First-principles data

Rb$_{2}$NaIn$_{3}$Te$_{6}$ (P$\bar{3}$m1) / r2SCAN+rVV10 / density 5.42 g cm⁻³ / formation energy with respect to competing phases 99 meV per atom / cohesion energy 2.89 eV atom⁻¹
TaMo$_{3}$ (P4/nmm) / r²SCAN / density 12.04 g cm⁻³ / formation energy with respect to competing phases -1 meV per atom / cohesion energy 6.35 eV atom⁻¹ / density of states at the Fermi level 0.36 per eV per atom
MgB2C (Cmcm) / r²SCAN / density 2.54 g cm⁻³ / formation energy with respect to competing phases 129 meV per atom / cohesion energy 5.51 eV atom⁻¹ / density of states at the Fermi level 0.05 per eV per atom
Ca$_{3}$Fe$_{7}$Si$_{6}$O$_{24}$ (C2) / r2SCAN+U / density 4.17 g cm⁻³ / formation energy with respect to competing phases 25 meV per atom